Calculated properties

Formula & Case & Functional & Remark & Transition-state energy relative to the isolated neutral passivated site and gas-phase H₂O [eV] \\
\hline
Ge dangling bond back-bonded to two Ge and one O near the HfO₂/Ge(001) interface & 0.4 Å into the Ge from interface 2, the lower (001) face of Ge against HfO2, total charge 0, reaction: Ge-H + H2O → Ge-OH + H2 & r2SCAN+rVV10 & one path at one site in one model; an end point may not be fully relaxed; may include a change elsewhere in the stack; more than one step, with one saddle converged; not checked against measurements & -0.12 \\